Q: What does PBEsol+DMFT give for Y3Pt2NiGa3 (No. 189)?
A: The largest lasting moment of a d shell in the paramagnet is 0.052 μB, the largest instantaneous moment of a d shell is 1.013 μB and the mass enhancement of the quasiparticles is 1.044.

Task: estimate the PBEsol+DMFT result for BaMnN3 (Cmcm).
Answer: largest lasting moment of a d shell in the paramagnet 0.330 μB, largest instantaneous moment of a d shell 1.944 μB and mass enhancement of the quasiparticles 1.327

Q: What does PBEsol+DMFT give for Fe6SnGe (P4/mmm) (on the lattice of Fe6GaGe)?
A: The largest lasting moment of a d shell in the paramagnet is 1.711 μB and the largest instantaneous moment of a d shell is 2.271 μB.

Q: What does PBEsol+DMFT give for Mn2Ge (No. 194) (+1% biaxial strain in the (0001) plane, other dimensions held)?
A: The largest lasting moment of a d shell in the paramagnet is 3.315 μB and the largest instantaneous moment of a d shell is 3.520 μB.

Task: estimate the PBEsol+DMFT result for ordered TaW0.5Mo0.5N2 (No. 25).
Answer: largest lasting moment of a d shell in the paramagnet 0.124 μB, largest instantaneous moment of a d shell 1.706 μB and mass enhancement of the quasiparticles 1.059

Q: What does PBEsol+DMFT give for Zr2VCN (No. 5)?
A: The largest lasting moment of a d shell in the paramagnet is 0.226 μB, the largest instantaneous moment of a d shell is 1.811 μB and the mass enhancement of the quasiparticles is 1.169.

Task: estimate the PBEsol+DMFT result for MnPd2PtO6 (No. 65).
Answer: largest lasting moment of a d shell in the paramagnet 4.794 μB and largest instantaneous moment of a d shell 4.816 μB

Q: What does PBEsol+DMFT give for TiNBr (R-3m) (on the lattice of ZrNBr)?
A: The largest lasting moment of a d shell in the paramagnet is 0.009 μB and the largest instantaneous moment of a d shell is 1.322 μB.

Q: What does PBEsol+DMFT give for ordered Ta0.5Nb0.5W (No. 225)?
A: The largest lasting moment of a d shell in the paramagnet is 0.033 μB, the largest instantaneous moment of a d shell is 1.700 μB and the mass enhancement of the quasiparticles is 1.016.

Q: What does PBEsol+DMFT give for ordered Mo0.5W0.5O2 (No. 113)?
A: The largest lasting moment of a d shell in the paramagnet is 0.221 μB, the largest instantaneous moment of a d shell is 1.639 μB and the mass enhancement of the quasiparticles is 1.229.

Q: What does PBEsol+DMFT give for KNbTe2 (P-6m2)?
A: The largest lasting moment of a d shell in the paramagnet is 0.051 μB and the largest instantaneous moment of a d shell is 1.779 μB.

Q: What does PBEsol+DMFT give for Mn3FeAl4 (No. 123) (+3% biaxial strain in the (110) plane, other dimensions held)?
A: The largest lasting moment of a d shell in the paramagnet is 2.373 μB and the largest instantaneous moment of a d shell is 2.837 μB.